Simulation summary

Q: What does r²SCAN give for tetragonal La2PdZn4Al3 (space group P-4m2)?
A: The volume-specific absorption cross-section σ_abs/V of a small sphere in H₂O (400–700 nm) is 18 μm²/μm³ and the volume-specific absorption cross-section σ_abs/V of a small sphere in H₂O (700–1350 nm) is 4.9 μm²/μm³.

Q: What does r²SCAN give for Ba2AgAu3Zn4 (space group P-4m2)?
A: The volume-specific absorption cross-section σ_abs/V of a small sphere in H₂O (400–700 nm) is 21 μm²/μm³ and the volume-specific absorption cross-section σ_abs/V of a small sphere in H₂O (700–1350 nm) is 4.9 μm²/μm³.

Q: What does r²SCAN give for tetragonal ZrMo2Al4 (space group I4/mmm)?
A: The volume-specific absorption cross-section σ_abs/V of a small sphere in H₂O (400–700 nm) is 17 μm²/μm³ and the volume-specific absorption cross-section σ_abs/V of a small sphere in H₂O (700–1350 nm) is 5.0 μm²/μm³.

Q: What does r²SCAN give for CaPd2In5 (space group Immm)?
A: The volume-specific absorption cross-section σ_abs/V of a small sphere in H₂O (400–700 nm) is 17 μm²/μm³ and the volume-specific absorption cross-section σ_abs/V of a small sphere in H₂O (700–1350 nm) is 3.6 μm²/μm³.

Q: What does r²SCAN give for tetragonal Sr2Ag4GaAl3 (space group P-4m2)?
A: The volume-specific absorption cross-section σ_abs/V of a small sphere in H₂O (400–700 nm) is 31 μm²/μm³ and the volume-specific absorption cross-section σ_abs/V of a small sphere in H₂O (700–1350 nm) is 3.7 μm²/μm³.

Task: estimate the r²SCAN result for monoclinic CuZn13 (space group C2/m).
Answer: volume-specific absorption cross-section σ_abs/V of a small sphere in H₂O (400–700 nm) 5.6 μm²/μm³ and volume-specific absorption cross-section σ_abs/V of a small sphere in H₂O (700–1350 nm) 1.8 μm²/μm³

Task: estimate the r²SCAN result for orthorhombic Ba3Au2Sn7 (space group Cmmm).
Answer: volume-specific absorption cross-section σ_abs/V of a small sphere in H₂O (400–700 nm) 20 μm²/μm³ and volume-specific absorption cross-section σ_abs/V of a small sphere in H₂O (700–1350 nm) 4.5 μm²/μm³

Task: estimate the r²SCAN result for tetragonal MgRh3Zn2 (space group P4/mmm).
Answer: volume-specific absorption cross-section σ_abs/V of a small sphere in H₂O (400–700 nm) 22 μm²/μm³ and volume-specific absorption cross-section σ_abs/V of a small sphere in H₂O (700–1350 nm) 6.3 μm²/μm³

Task: estimate the r²SCAN result for Au2ZrAl (space group Fm-3m).
Answer: volume-specific absorption cross-section σ_abs/V of a small sphere in H₂O (400–700 nm) 16 μm²/μm³ and volume-specific absorption cross-section σ_abs/V of a small sphere in H₂O (700–1350 nm) 5.7 μm²/μm³

Q: What does r²SCAN give for HoCd3 (space group Cmcm)?
A: The volume-specific absorption cross-section σ_abs/V of a small sphere in H₂O (400–700 nm) is 19 μm²/μm³ and the volume-specific absorption cross-section σ_abs/V of a small sphere in H₂O (700–1350 nm) is 5.1 μm²/μm³.

Q: What does r²SCAN+rVV10 give for Y2ScZrBi4 (space group P2/m)?
A: The volume-specific absorption cross-section σ_abs/V of a small sphere in H₂O (400–700 nm) is 12 μm²/μm³ and the volume-specific absorption cross-section σ_abs/V of a small sphere in H₂O (700–1350 nm) is 5.2 μm²/μm³.

Q: What does r²SCAN give for Y2Cu3AuAl4 (space group P-4m2)?
A: The volume-specific absorption cross-section σ_abs/V of a small sphere in H₂O (400–700 nm) is 25 μm²/μm³ and the volume-specific absorption cross-section σ_abs/V of a small sphere in H₂O (700–1350 nm) is 4.7 μm²/μm³.